Simulation summary

Within HSE06@PBE, GeSi2N4 [Pm] is found to have a calculated band gap of 5.20 eV.